Computed values

1. interstitial H in a TiN(111)/a-HfO2/TiN(111) stack with an excess of 5.2 O per nm², at interface 1, 0.9 Å away from the last atomic plane of the electrode, 8.6×10¹³ cm⁻²: PBEsol (remark: one site in one model; includes a wider rearrangement of the stack; the oxide holds a little charge at the Fermi level; only its sign was checked against measurements) electron injection barrier shift (positive = EWF increase) 0.18 eV